Calculated properties

We ran PET-MAD-S 1.6 (machine-learned potential) on tetragonal ordered In0.5Ga0.25Al0.25P (I-4) (biaxially strained by +2% in the (100) plane) and found that its energy relative to the unstrained cell is 5.875 meV/atom and its mean in-plane stress, positive in tension is 1.971 GPa.
When trigonal ordered Ge0.5SiSn0.5C (P3m1) is calculated with PET-OMAD-S (machine-learned potential), the elastic constant C44 is 59.09 GPa.
We ran DFT (PBEsol) on rhombohedral GaAlO3 (R3m) (biaxially strained by -1.6% in the (11-20) plane) and found that its electron effective mass is 0.29 electron masses.
When tetragonal InBSb2 (P-4m2) (uniaxial strain ∥ [001]: -1.5%) is calculated with PET-OMat-S (machine-learned potential), the energy relative to the unstrained cell is 1.590 meV/atom and the uniaxial stress, positive in tension is -1.133 GPa.
We ran DFT (PBE) on rhombohedral ordered CdSe0.25Te0.75 (R3m) (remark: doubtful: the gap is so narrow that the bands may be inverted) and found that its electron effective mass is 0.04 electron masses.
We ran SevenNet-0 (machine-learned potential) on YAlO3 (R3m) and found that its shear modulus (Hill average) is 68.39 GPa, its Young's modulus (Hill average) is 180.7 GPa, its elastic constant C11 is 228.8 GPa, its elastic constant C12 is 118.7 GPa, its elastic constant C13 is 140.4 GPa and its elastic constant C33 is 273.7 GPa.
When tetragonal SnSi2Ge3 (I-4m2) (+1.5% biaxial strain in (001), no Poisson relaxation) is calculated with PET-OMat-S (machine-learned potential), the energy relative to the unstrained cell is 4.589 meV/atom and the mean in-plane stress, positive in tension is 1.937 GPa.
When rhombohedral MnZnC2O6 (R-3) is calculated with DFT (PBEsol), the elastic constant C44 is 42.43 GPa, the largest spin moment on one atom is 4.488 μB, the Poisson's ratio (Hill average) is 0.318, the longitudinal speed of sound in a polycrystal is 6.751 km/s, the transverse speed of sound in a polycrystal is 3.487 km/s and the elastic Debye temperature is 544.8 K.
We ran MS2 on L12 trinickel silicide and found that its mean Fermi velocity is 1.795 10⁵ m/s.
When a sheet of MoWTe3S is calculated with DFT (PBEsol), the theoretical smallest direct gap is 1.119 eV.
We ran MACE-MPA-0 (machine-learned potential) on orthorhombic Mn2PtNi5 (Cmmm) and found that its shear modulus (Hill average) is 100.6 GPa and its Young's modulus (Hill average) is 256.9 GPa.
We ran PET-OMat-S+D3(BJ) (machine-learned potential) on orthorhombic ordered Cs0.5Rb0.5AlBr0.5Cl2.5 (Imm2) and found that its volume is 29 Å³ per atom.
When monoclinic LiAg3Cl4 (C2/m) (biaxially strained by -1.5% in the (001) plane) is calculated with DFT (PBE), the electron effective mass is 0.31 electron masses.
We ran DFT (PBEsol) on orthorhombic BaVO2S (Pmm2) (uniaxial strain ∥ [010]: +2.25%) and found that its lattice constant a is 3.713 Å, its lattice constant b is 4.593 Å, its lattice constant c is 4.969 Å, its density is 4.944 g/cm³, its mean distance to the nearest neighbour is 2.134 Å and its shortest distance from S to its first shell of neighbours is 2.365 Å.
When hexagonal lithium disulfide (P63/mmc) is calculated with BLYP, the electron effective mass is 0.49 electron masses.
When orthorhombic TiIr3O8 (Cmmm) (uniaxial strain ∥ [001]: -1%) is calculated with DFT (PBEsol), the longest distance from Ti to its first shell of neighbours is 1.962 Å and the mean transverse strain is 0.406 %.